First-principles data

1. monoclinic Au₂Pt₃Ag (C2): EAM (force field) volume 15.6 Å³/atom
2. tetragonal Mo₅Ti (P4/mmm), (101)-oriented surface, 6.0 Å film: EAM (force field) surface energy 2.30 J/m2
3. monoclinic MoTiW₂O₈ (Cm), N at the O position (N_O) (site 6 of 8), 4.17% N: PBEsol density of states within about 0.4 eV of the Fermi level 0.225 states/eV per atom
4. Cu2Al3 (P-3m1), (10-10) surface, 14.4 Å film: PBE+D3(BJ) work function 4.60 eV
5. tin monoxide, F at the O position (F_O) in a sheet, 1 in 18: r2SCAN+D3(BJ) work function 2.72 eV
6. Ag2CuSn (P21/m), (010) surface, 9.1 Å film: PBE (remark: doubtful: it includes the strain energy of another functional's geometry) surface energy 0.62 J/m2
7. Te5Se (C2): HSE06@PBE calculated smallest direct gap 0.666 eV
8. monoclinic ordered Sn₀.₂Si₀.₈C (Cm), neutral interstitial Si (Siᵢ), 30-atom cell, from the pure elements: PET-OMat-S (machine-learned potential) formation energy 8.30 eV
9. InGaAsSb (P3m1), (11-20) surface, 6.4 Å film: r²SCAN electron affinity 4.54 eV
10. monoclinic Bi₂Sb₂SeTe₅ (Cm), 2D slab, 1 layer: PBE+D3(BJ) (remark: doubtful) ionization energy 5.13 eV
11. Sr2CaF6 (P-3m1): PET-MAD-S 1.6+D3(BJ) (machine-learned potential) formation energy -4.30 eV/atom
12. hexagonal Ti₂NCl (P6̄m2), (112̄0)-oriented surface, 9.0 Å film: LDA work function 3.45 eV
13. trigonal LuYLa₂O₆ (P3m1): SevenNet-0 (machine-learned potential) lowest optical phonon at the zone centre (negative if imaginary) 53.37 cm⁻¹
14. cubic In₃La (Pm3̄m), (111)-oriented surface, 8.3 Å film: PBE+D3(BJ) work function 3.54 eV
15. orthorhombic Nb₄PbCaBa₂O₁₂ (Fmmm), neutral Nb vacancy defect (Vac_Nb), 40-atom cell, from the pure elements: r²SCAN formation energy 0.93 eV
16. orthorhombic Al₄Cu₂NiRu (Cmmm): SevenNet-0 (machine-learned potential) volume 13.0 Å³/atom
17. cubic tungsten trioxide (Pm3̄m), N at the O position (N_O), 1 in 24: PBE0 net spin moment of the cell 1 μB, largest spin moment on one atom 0.601 μB
18. BaSrNF (R3m): PBEsol formation energy -1.87 eV/atom
19. tetragonal ordered K₀.₅Na₀.₅H (P4/mmm): GW (G₀W₀@PBE) calculated band gap 4.74 eV
20. orthorhombic ordered Ge₀.₅Si₀.₅O₂ (Pmn2₁): HSE06@PBE calculated band gap 4.86 eV
21. orthorhombic Pt₃Ta (Pmmn), (100)-oriented surface, 9.1 Å film: r²SCAN work function 5.07 eV
22. BaPtSi (P213), Au substituting for Pt, 1 in 8: MACE-MPA-0 (machine-learned potential) substitution energy 1.14 eV
23. orthorhombic CoFeB (Ima2), (010)-oriented surface, 10.0 Å film: PBE density of states within about 0.2 eV of the Fermi level 0.804 states/eV per atom, spin polarisation near the Fermi level -40.30 %, largest spin moment on one atom 2.785 μB
24. rhombohedral aluminum carbide, (112̄0)-oriented surface, 6.7 Å film: LDA ionization energy 4.91 eV
25. MgZnSSe (P3m1), (11-20) surface, 8.1 Å film: SCAN electron affinity 3.34 eV
26. trigonal ordered Cd₀.₅Zn₀.₅O (P3m1), (112̄0)-oriented surface, 5.2 Å film: PBE ionization energy 5.81 eV
27. tetragonal Nb₄CN₄ (I4/m): r²SCAN density of states within about 0.4 eV of the Fermi level 0.201 states/eV per atom
28. monoclinic Ti₄CN (C2/m), (100)-oriented surface, 8.9 Å film: PBE work function 3.82 eV
29. hexagonal boron phosphide (P6₃/mmc), 2D slab, 2 layers: HSE06 electron affinity 4.67 eV
30. Ta3WMo2 (Amm2): r²SCAN formation energy -0.09 eV/atom
31. rhombohedral InScO₃ (R3c): PBE mean electron effective mass 0.40 m_e
32. monoclinic lanthanum tantalate (P2₁/c), (001)-oriented surface, 11.5 Å film: revPBE electron affinity 1.57 eV